compound; symmetry; method; remark; result
In1 Ir1 Mn2; No. 216; MS-PBEl; -; "electronic density of states near the Fermi level (within about 0.2 eV) 0.559 states/eV per atom; average electron speed at the Fermi level 4.985 10⁵ m/s; spin polarization around the Fermi energy 8.11 %; largest on-site spin moment 3.790 Bohr magnetons"
MoAu7; P-6m2; PET-OMat-S (machine-learned potential); without LO-TO splitting; ω_max(Γ) 174 1/cm